DFT results

Crystal, Symmetry, Case, Functional, IP [eV], lab value
rhombohedral Y2CI2, R-3m, "nanosheet, 1 layer", HSE06+D3, 5.62, -
tetragonal ordered Ge0.25Si0.75(110), I-42d, "3.9 Å film, hydrogen-capped", DFT-r2SCAN, 5.20, -
Hf2ZrCoCu2Al3, Amm2, "(110) surface, 3.7 Å film", DFT-HSE06, 3.97, -
monoclinic Cu2CdGeSeTe3(010), Cm, 8.5 Å film, N12, 4.78, -
CdHg2S3, I-4m2, "(100) surface, 4.1 Å film", DFT-PBEsol, 5.63, -
BaAg2HfSe4, I222, "(001) surface, 12.8 Å film", sX-LDA, 5.79, -
orthorhombic tin dioxide(001), Pnma, 11.3 Å film, HISS, 10.06, SnO2 (P42/mnm): ionisation energy = 7.9 eV (valence band maximum relative to vacuum)
Na2HfI6, -, sheet, DFT-r2SCAN, 6.85, -